compound & symmetry & system & theory & result \\
\hline
Al4Ir5W(110) surface & P4/mmm, No. 123 & 4.1 Å film & rev-vdW-DF2 & work function 5.22 eV \\
GeInO3 & P-31m, No. 162 & As incorporated on the Ge sublattice, 1 in 6 & MACE-MPA-0 (machine-learned potential) & substitution energy 0.52 eV \\
CGe6Si6Sn & Cm, No. 8 & - & GFN1-xTB (tight binding) & density of states within about 0.4 eV of the Fermi level 0.095 states/eV per atom \\
PtIn2 & Fm-3m & - & HSE06 & density of states within about 0.4 eV of the Fermi level 0.332 states/eV per atom \\